First-principles data

Formula	Symmetry	Case	Functional	HSE06 conduction-band effective mass in the light-mass direction [mₑ]	m$_{e}$* (HSE06, heaviest direction) [mₑ]	Assured m*$_{DOS}$,e (HSE06) [mₑ]	Electron complexity factor (HSE06)	Assured Fermi surface complexity factor for electrons from HSE06	HSE06 minimum direct CB1–CB2 splitting near the CBM [eV]
ordered Hg$_{0.5}$Cd$_{0.5}$S	Pna2$_{1}$	carriers: electrons	HSE06	0.12	0.13	0.12	0.9	0.9	1.56
Ga$_{7}$InHg$_{4}$O$_{16}$	R$\bar{3}$m	carriers: electrons	HSE06	0.20	0.22	0.21	1	1	2.46
In$_{2}$ZnMgN$_{2}$S$_{2}$	Pca2$_{1}$	carriers: electrons	HSE06	0.17	0.33	0.21	1	1	1.94